First-principles data

Compound	System	Theory	Remark	E_th (thermochemical, 0 K) [eV]
gas-phase dissociative electron attachment e⁻ + Ta(NtBu)Br → Ta(NtBu)⁻ + Br	-	CCSD(T)//ωB97X-D3(BJ)	not checked against measurements; a ground state's spin is unsure; spin-contaminated	3.27
Ta(SiH3)F3⁺ + F + 2e⁻ channel in electron ionization of gaseous Ta(SiH3)F4	-	CCSD(T)//ωB97X-D3(BJ)	not checked against measurements	13.25
gas-phase dissociative electron attachment e⁻ + AsH(OiPr)2 → AsH(OiPr)⁻ + OiPr	-	ωB97M-V//ωB97X-D3(BJ)	not checked against measurements	2.10
gas-phase ion-pair formation e⁻ + YH(tBu)2 → YH(tBu)⁺ + tBu⁻ + e⁻	-	PBE0-D3(BJ)//ωB97X-D3(BJ)	not checked against measurements	7.97
the gas-phase dissociative ionization e⁻ + SnH2(NMe2)2 → SnH2(NMe2) + NMe2⁺ (rearranged) + 2 e⁻	-	ωB97M-V//ωB97X-D3(BJ)	not checked against measurements	8.21
gas-phase dissociative electron attachment e⁻ + MgPhCl → MgCl + Ph⁻	-	r²SCAN-D4//ωB97X-D3(BJ)	not checked against measurements	1.91
gas-phase ion-pair formation e⁻ + MgCp2(OH2) → MgCp(OH2)⁺ + Cp⁻ + e⁻	-	PBE0-D3(BJ)//ωB97X-D3(BJ)	not checked against measurements	6.55
gas-phase dissociative ionization e⁻ + Mo(CO)4(py) → Mo(CO)3(py)⁺ + CO + 2 e⁻	py: pyridine	r²SCAN-D4//ωB97X-D3(BJ)	not checked against measurements	8.72